Simulation summary

Calculations on an O vacancy near the Al2O3/In-terminated InAs(001) interface (0.4 Å into the amorphous Al2O3 from interface 1, the upper cation-terminated (001) face of InAs against Al2O3) with hybrid DFT (HSE06) (remark: one site in one model; one charge is only metastable; this method missed its lab check) yield a (+1/0) charge transition level above the VBM of InAs of 0.60 eV.
Calculations on a C atom (in C6H18HfN3; bonded to 3 H and N; one of 6 alike) of the adsorbed product of the step S-H* + Hf(NMe2)4 → S-Hf(NMe2)3* + HNMe2 on Ge(100)-(2×1), with one SH and one H on each dimer, and every SH on the same side of the row (coverage 0.78 per nm²) with PBEsol ΔSCF on r²SCAN+rVV10 geometries (remark: not checked against measurements; the product may have lower forms) yield a C 1s binding-energy shift relative to gas-phase Hf(NMe2)4 (C bonded to 3 H and N), averaged over 8 atoms of this kind of -0.09 eV.
Calculations on the gas-phase dissociation NbF4(NEtMe)⁻ → NbF4⁻ + NEtMe with ωB97M-V//ωB97X-D3(BJ) (remark: not checked against measurements) yield an E_diss at 0 K of 3.01 eV.
With PBEsol ΔSCF on r²SCAN+rVV10 geometries, we obtain for a C atom (bonded to 3 H and N; one of 4 alike) of intact adsorbed Hf(NEtMe)4 on clean (100) surface of silicon with p(2×2) ordering of buckled dimers (at a coverage of 0.42/nm²) (remark: its lab check passed, but had no case like this) a C 1s core-level binding energy (CLBE, from the surface's pre-adsorption vacuum level, aligned to one measured peak) of 290.84 eV.
With r²SCAN+rVV10, we obtain for an orthorhombic (Pca2_1) Hf0.5Zr0.5O2(001) ferroelectric capacitor with Mo(110) electrodes at zero bias (8-cation-plane film, ordered cation arrangement, bcc Mo electrodes strained in-plane to match the film, sharp interfaces, single domain, P referenced to the cubic fluorite phase and pointing up, O interstitial between cation planes 6 and 7 counted from the bottom, 1 per 79 Å², charge-neutral supercell) (remark: not checked against measurements) an electron donation from the defect to the bottom electrode (BE) atoms by Bader partitioning of -0.09, a number of electrons accepted from the defect by the atoms of the top electrode itself, from Bader charge analysis of -0.46 and a Bader charge of the added O of -1.26 e.
Calculations on HCOOH(ad) → COOH(ad) + H(ad) on Cp/Rh(111) (Cp precoverage 1.9 × 10¹⁴ cm⁻²) (simulation cell of 1.57 nm² in the surface plane) with harmonic transition-state theory on RPBE//rev-vdW-DF2 (remark: an adsorbed state may be short-lived) yield a base-10 logarithm of the forward reaction rate constant in s⁻¹ at 200 °C of 7.0, a base-10 logarithm of the forward reaction rate constant in s⁻¹ at 300 °C of 8.0 and a base-10 logarithm of the forward reaction rate constant in s⁻¹ at 400 °C of 8.7.
Calculations on the reactant complex of the gas-phase protolysis Ir(acac)(CO)2 + CH3CH(CH3)OH → Ir(CH3CH(CH3)O)(CO)2 + Hacac (singlet; Hacac: acetylacetone (enol), acac: acetylacetonate) with r²SCAN-D4//ωB97X-D3(BJ) (remark: not checked against measurements) yield a relative enthalpy at 298 K (vs. separated reactants) of -23.8 kJ mol⁻¹.
With rev-vdW-DF2 on r²SCAN+rVV10 geometries, we obtain for the reaction Si-C + HBr → Si-Br + H-C of one molecule with one Si-C bond in amorphous SiOCN (hydrogen content 11 at.%, cell composition Si40O40N18C10H14) (minimum from a search over such bonds) (remark: barely checked against measurements; the glass is a bond-switching model; probably about 0.2 eV too low, to judge by coupled cluster on molecules) a transition-state energy relative to the gas-phase molecule and pristine glass of 0.65 eV.
Calculations on the complex formed by Ca at the Hf position and the Li interstitial in monoclinic hafnium oxide [P21/c] (charge 0, spin 1/2, about C1 symmetry, nucleus: O with 2 Hf at 2.07 to 2.12 Å, 1 O at 2.29 Å and 1 Ca at 2.36 Å, with the most spin) with hybrid DFT (HSE06) (remark: this charge is never the stable one) yield an a_iso(¹⁷O) of -61.3 MHz, an axial component of the ¹⁷O hyperfine tensor, (A∥ − A_iso)/2 of -91.3 MHz, a ¹⁷O NQCC of -10.2 MHz, an EFG asymmetry parameter η of 0.38, a spin density integrated over the atom's Voronoi cell of 0.582 electrons and a PAW-sphere s spin population of the atom of 0.012 electrons.
With DFT (r2SCAN), we obtain for B at the La position in A-type lanthanum oxide (remark: the spin is unsure) a number of unpaired electrons (q = +3) of 1, a number of unpaired electrons (q = +2) of 0.0, a number of unpaired electrons (q = 0) of 0.0, a number of unpaired electrons (q = -1) of 1 and a number of unpaired electrons (q = -2) of 0.0.
Calculations on the complex formed by Mg at the Si position and P at the C position in 4H-silicon carbide (4H polytype, charge 0, spin 1/2, on the quasi-cubic site of C and the quasi-cubic site of Si, about Cs symmetry, nucleus: Si with 4 C at 1.87 to 1.91 Å, 1.88 Å from the atom with the most spin) with PBEsol on HSE06 geometries (remark: the isotropic part lacks core polarization) yield an isotropic hyperfine constant a(²⁹Si) of 14.7 MHz and a ²⁹Si anisotropic HFCC A_aniso (A∥ = A_iso + 2A_aniso) of -0.35 MHz.
With DFT-LDA, we obtain for antipolar orthorhombic ZrO2 (Pbca) with 3.12% of the cations replaced by Sc and 1.56% of the anions by H (fully relaxed, single Zr31ScO63H SQS) (remark: not checked against measurements) a calculated energy band gap (counting any defect levels) of 3.7 eV.
With DD-r²SCAN, we obtain for the complex formed by Hf at the In position and a Ga-site vacancy in monoclinic IGZO [P2/m] (cation-ordered model, 6-fold O-coordinated In site, mean neighbour distance 2.19 Å, spin moment 2 μB at charge 0 and 1 μB at charge -1) (remark: one charge is never the lowest (negative U); such values missed their lab check) an emission bandwidth at 0 K for electron capture by a center of charge 0 of 0.51 eV and a luminescence band width at 0 K for capture of a hole by the defect with charge -1 of 0.39 eV.
With hybrid DFT (HSE06), we obtain for V_Si near the interface of SiO2 on the 4H polytype of SiC, (11-20) face (4H-SiC side of interface 1, depth 5.3 Å, site with 4 C neighbors) (remark: one site in one model; the defect moves or rebonds away from this site; this method missed its lab check) a disproportionation energy U_eff for 2 D^q → D^(q+1) + D^(q−1), q = +1 of 0.76 eV, a disproportionation energy U_eff for 2 D^q → D^(q+1) + D^(q−1), q = 0 of -0.07 eV and a disproportionation energy U_eff for 2 D^q → D^(q+1) + D^(q−1), q = -1 of 0.43 eV.
Calculations on an O atom (bonded to 3 In; 3.08 Å from the defect) at an O vacancy with one H 2.1 Å away (charge -1; as H on metal; the missing O was bonded to 3 In; the metals nearest to the vacant site are In at 1.7 Å, In at 1.8 Å, In at 2.2 Å, In at 3.6 Å and In at 3.9 Å) in a-In-Zn-O (cation ratio In:Zn = 5:1) with DFT (r2SCAN) (remark: such values missed their lab check; a learned potential made the glass; the structure isn't a minimum in HSE06; metals trap two of the electrons, and in HSE06 such forms are almost never as stable as charge +1) yield a ¹⁷O QCC (C_Q) of 5.99 MHz and an EFG asymmetry parameter η of 0.49.
Calculations on the reaction Nb-O + H2S → Nb-SH + H-O of one molecule with one Nb-O bond in glassy Nb2O5 (attack on the Nb of an NbO5 unit at one 3.39 Å bond chosen for a low saddle point, leaving O shared by 2 Nb at 113° and 134° to that bond) with r²SCAN+rVV10 (remark: barely checked against measurements; a learned potential made the glass; other bonds change too; probably about 0.2 eV too low, to judge by coupled cluster on molecules; the search is unsure in glasses with a metal; the attacked bond doesn't fully break; a higher saddle may lie on the way) yield an energy barrier relative to the most stable pre-reaction complex at the bond of 0.23 eV.